First-principles data

Zr4ZnGaN2 [P-6m2]
functional: r2SCAN
perceptual lightness L*: 77
CIELAB red-green coordinate a*: -1
CIE b*: -1
CIE 1976 a,b chroma: 1

Y3PtGe3 [C2/m]
functional: r2SCAN
perceptual lightness L*: 72
CIELAB red-green coordinate a*: -1
CIE b*: 0.00
CIE 1976 a,b chroma: 1